Computed values

Crystal & Symmetry & Case & Method & Remark & Result & measured \\
\hline
Ge3Si3N8 & R3, No. 146 & - & revPBE+D3(BJ) & - & CBM effective mass 0.36 m_e & - \\
Ge2SiN4 & Pm, No. 6 & +2% isotropic strain within the (001) plane & PBEsol & doubtful & directionally averaged hole effective mass (harmonic mean) 1.374 m_e; strain energy 10.51 meV atom⁻¹ & - \\
Ruddlesden-Popper strontium orthostannate & I4/mmm, No. 139 & - & rigid-ion Morse (force field) & - & volume per atom 15.0 Å³/atom & - \\
Sr3Zr2NbO9 & P-3m1 & +2.25% uniaxial strain along [11-20], other dimensions held & PET-OMat-S (machine-learned potential) & - & strain energy 5.425 meV atom⁻¹; longitudinal stress in uniaxial tension (+) or compression (−) 5.433 GPa & - \\
SrMnSi2 & I4/mmm, No. 139 & P = 2 GPa & SCAN & - & calculated band gap 0.00 eV & - \\
zinc blende ZnSe & - & +1.2% isotropic strain within the (001) plane & PBEsol & - & crystallographic density D_x 5.300 g cm⁻³; mean nearest-neighbour (NN) spacing 2.449 Å; d_min(Se–first shell) 2.449 Å; d_max from Se to its first coordination shell 2.449 Å; (001) out-of-plane strain -1.447 % & unstrained ZnSe (cubic, F-43m): density = 5.266 g/cm³ (300 K) \\
CdSnMg2O4 & Imm2, No. 44 & - & PBEsol & - & volume per atom 16.0 Å³/atom & - \\
BiSb3SeTe5 & Cm, No. 8 & biaxially strained by -4.5% in the (100) plane, cell otherwise fixed & PBE+D3 & - & calculated band gap 0.00 eV & - \\